DFT results

trigonal MoLu2Ba3O9 (space group P-3m1, No. 164) by r2SCAN meta-GGA -> mean Bader basin volume V_Bader of Ba 23.0 Å3, mean Bader basin volume V_Bader of Lu 11.4 Å3, mean Bader basin volume V_Bader of Mo 8.4 Å3, mean Bader basin volume V_Bader of O 13.8 Å3
CaIr2As2 (space group P4/nmm) by r2SCAN meta-GGA -> mean Bader basin volume V_Bader of Ca 13.1 Å3, mean Bader basin volume V_Bader of Ir 21.6 Å3, mean Bader basin volume V_Bader of As 16.9 Å3
Ba4FeRh2O9 (space group P321) by r2SCAN+U -> mean Bader basin volume V_Bader of Ba 22.9 Å3, mean Bader basin volume V_Bader of Fe 9.3 Å3, mean Bader basin volume V_Bader of Rh 11.1 Å3, mean Bader basin volume V_Bader of O 13.2 Å3
hexagonal Al2Pt3Ba (space group P6/mmm, No. 191) by r2SCAN meta-GGA -> mean Bader basin volume V_Bader of Ba 23.2 Å3, mean Bader basin volume V_Bader of Pt 25.9 Å3, mean Bader basin volume V_Bader of Al 6.5 Å3